[ReO3(C6H5O2)(H2O)] (solvent: water), distorted octahedral, singlet, ligand bound by 1 phenolic O and 1 phenolic OH, protonated at coordinated phenolic O; ligand, in any protonation state: catecholate / ωB97M-V/SMD//B3LYP-D4 with no outer waters / IAO partial charge of Re: 2.19 e / IAO group charge of cat: -0.35 e / average partial charge on an oxo oxygen atom from intrinsic atomic orbital analysis: -0.66 e / IAO fragment charge of coordinated H2O: 0.14 e / q_IAO(most positive H): 0.451 e